Computed values

When 2H-silicon carbide ([0001] axis strained uniaxially by +0.5%) is calculated with Vashishta (force field), the elastic strain energy is 0.235 meV/atom and the uniaxial stress (tension positive) is 1.493 GPa. When Cd1 Pb1 Se1 Te1 in R3m, No. 160 ((10$\bar{1}$0) biaxial strain, ε = -2.4%) is calculated with PET-OMat-S (machine-learned potential), the elastic strain energy is 7.435 meV/atom and the mean in-plane stress σ$_{∥}$ (positive = tensile) is -1.546 GPa. We ran PET-MAD-S 1.6 (machine-learned potential) on silver cadmium indium antimonide (AgCdInSb$_{2}$) in Cmc2$_{1}$, No. 36 ((001) biaxial strain, ε = +2%) (remark: doubtful: it relaxed to a cell whose proportions differ from the given one's by over 8%) and found that its elastic strain energy is 4.945 meV/atom and its mean in-plane stress σ$_{∥}$ (positive = tensile) is 1.412 GPa. When Ge1 Hf2 O8 Si1 in I$\bar{4}$, No. 82 (under uniaxial strain of +3% in the [100] direction, other dimensions fixed) is calculated with MACE-MPA-0 (machine-learned potential), the elastic strain energy is 11.37 meV/atom and the uniaxial stress (tension positive) is 11.60 GPa. We ran PET-OMAD-S (machine-learned potential) on Ge3 Mo1 Si5 W3 in P4mm, No. 99 ((001) biaxial strain, ε = +1.2%) and found that its elastic strain energy is 5.367 meV/atom and its mean in-plane stress σ$_{∥}$ (positive = tensile) is 5.045 GPa. When tantalum niobium vanadium nitride (TaNbVN$_{3}$) in P$\bar{6}$, No. 174 ((11$\bar{2}$0) biaxial strain, ε = +3%) is calculated with PET-OMat-S (machine-learned potential), the elastic strain energy is 27.76 meV/atom and the mean in-plane stress σ$_{∥}$ (positive = tensile) is 13.07 GPa. We ran Stillinger-Weber (force field) on CdZn3Se3Te in Cm (-3.6% uniaxial strain along [010], other dimensions held) and found that its elastic strain energy is 13.02 meV/atom and its uniaxial stress (tension positive) is -4.648 GPa. We ran GFN1-xTB (tight binding) on InGaP2 in P3m1 (+0.8% biaxial strain in the (0001) plane) and found that its elastic strain energy is 1.316 meV/atom and its mean in-plane stress σ$_{∥}$ (positive = tensile) is 1.113 GPa. When TiSi2O6 in C222 (-2.25% biaxial strain in the (100) plane, other dimensions held) is calculated with rigid-ion Morse (force field), the elastic strain energy is 13.26 meV/atom and the mean in-plane stress σ$_{∥}$ (positive = tensile) is -6.305 GPa. When indium selenide (In$_{6}$Se$_{7}$) in P2$_{1}$/m, No. 11 ([100] axis strained uniaxially by +2%) is calculated with SevenNet-0 (machine-learned potential), the elastic strain energy is 1.267 meV/atom and the uniaxial stress (tension positive) is 0.755 GPa. When ScGaN2 in P4/mmm (-2.4% uniaxial strain along [100]) is calculated with PBEsol, the elastic strain energy is 7.667 meV/atom and the uniaxial stress (tension positive) is -9.789 GPa. We ran MACE-MPA-0 (machine-learned potential) on Al5InGa2Sb2As6 in Pm (+2% uniaxial strain along [010]) and found that its elastic strain energy is 2.284 meV/atom and its uniaxial stress (tension positive) is 1.415 GPa. When strontium barium fluoride (SrBa$_{2}$F$_{6}$) in P$\bar{3}$m1, No. 164 (shear strain of +3.38% between the [0001] and [11$\bar{2}$0] directions) is calculated with rev-vdW-DF2 (remark: doubtful: it includes the strain energy of another functional's geometry), the elastic strain energy is 1.894 meV/atom. When O8 Si3 Sn1 in C2/m, No. 12 (shear strain of +1.5% between the [100] and [010] directions) is calculated with MACE-MPA-0 (machine-learned potential), the elastic strain energy is 1.124 meV/atom and the shearing stress is 2.638 GPa. When O8 Si1 Sn3 in Pmmm, No. 47 ((010) biaxial strain, ε = -2%) is calculated with rigid-ion Morse (force field), the elastic strain energy is 14.12 meV/atom and the mean in-plane stress σ$_{∥}$ (positive = tensile) is -10.61 GPa. We ran LDA on Sb4 Se1 Te5 in C2/m, No. 12 (under uniaxial strain of -1.5% in the [100] direction, other dimensions fixed) and found that its elastic strain energy is 1.394 meV/atom and its uniaxial stress (tension positive) is -0.982 GPa. When SiGe in Pm (+1% biaxial strain in the (001) plane) is calculated with Tersoff (force field), the elastic strain energy is 2.582 meV/atom and the mean in-plane stress σ$_{∥}$ (positive = tensile) is 1.928 GPa. We ran PET-OMAD-S (machine-learned potential) on chalcopyrite copper gallium diselenide ((001) biaxial strain, ε = -1.6%) and found that its elastic strain energy is 2.579 meV/atom and its mean in-plane stress σ$_{∥}$ (positive = tensile) is -1.209 GPa. When brookite TiO2 in Pbca (+3% biaxial strain in the (100) plane) is calculated with GFN1-xTB (tight binding), the elastic strain energy is 11.18 meV/atom and the mean in-plane stress σ$_{∥}$ (positive = tensile) is 5.850 GPa. We ran PET-MAD-S 1.6 (machine-learned potential) on C1 N2 Ti2 V1 in P$\bar{3}$m1, No. 164 ([0001] axis strained uniaxially by -1.6%) and found that its elastic strain energy is 2.581 meV/atom and its uniaxial stress (tension positive) is -5.485 GPa. When tetragonal hafnium oxide ((001) biaxial strain, ε = -2%) is calculated with rSCAN, the elastic strain energy is 18.52 meV/atom and the mean in-plane stress σ$_{∥}$ (positive = tensile) is -13.58 GPa. When indium gallium aluminum phosphide (InGaAlP$_{3}$) in P3m1, No. 156 (+3% biaxial strain in (0001), no Poisson relaxation) is calculated with PBEsol, the elastic strain energy is 21.44 meV/atom and the mean in-plane stress σ$_{∥}$ (positive = tensile) is 4.968 GPa. We ran PET-OMAD-S+D3(BJ) (machine-learned potential) on HfZr3O8 in Pmm2 (+2.4% uniaxial strain along [001], other dimensions held) and found that its elastic strain energy is 6.023 meV/atom and its uniaxial stress (tension positive) is 6.993 GPa. When Ag3Cu5O4 in Cm (+3% biaxial strain in the (001) plane, other dimensions held) is calculated with PBEsol (remark: doubtful), the elastic strain energy is 14.60 meV/atom.